DFT results

Within r2SCAN+rVV10, the (310) surface of Bi2TiO5 (space group Cmc21, no. 36) is found to have a surface energy γ of 0.8 J/m2.